TiPO3, two-dimensional crystal by PBEsol => ΔHf -2.07 eV atom⁻¹
strontium hafnium lead oxide (Sr2HfPbO6) (Amm2, no. 38) by SevenNet-0 (machine-learned potential) => ΔHf -2.52 eV atom⁻¹
Pb2CGe (R3m) by r²SCAN (remark: doubtful: it includes the strain energy of another functional's geometry) => ΔHf 0.40 eV atom⁻¹
HfSiC2 (P3m1) by PET-OMat-S (machine-learned potential) => ΔHf -0.10 eV atom⁻¹